InCl3 adsorbed on bare β-Ga2O3(010), coverage 0.73 per nm², intact
functional: r2SCAN+rVV10
remark: partly dissociated, with a bond stretched by over 18%; the surface is metastable, as it has a lower form; a bond of the surface opens
closest bonding distance of adsorbate Cl to surface Ga: 2.24 Å
closest bonding distance of adsorbate In to surface O: 2.05 Å
largest change in In-Cl bond length on adsorption: 0.427 Å